At the r2SCANh level, cubic K2NaGaH6 (space group Fm-3m, #225) shows an energy of formation of -0.22 eV/atom.